When rhombohedral CdGa4As4S (#160) is calculated with DFT-r2SCAN, the electron effective mass for density of states calculations is 0.063 m₀, the effective DOS Nc (T = 300 K) is 3.9e+17 cm⁻³, the ΔE to next CB is 0.33 eV, the effective mass of holes is 0.54 m₀, the mdh* is 1.2 m₀ and the VB effective density of states at 300 K is 3.3e+19 cm⁻³.